DFT results

## Ta<sub>4</sub>Nb<sub>2</sub>C<sub>5</sub> (C2/m)
r2SCAN results
unit cell dimension a: 5.458 Å
lattice parameter b: 9.444 Å
unit cell dimension c: 5.451 Å
∠(a, c) of the conventional cell: 109.4 degrees

## Hf2Ni12Si7 (P-3)
r2SCAN results
unit cell dimension a: 9.149 Å
unit cell dimension c: 3.512 Å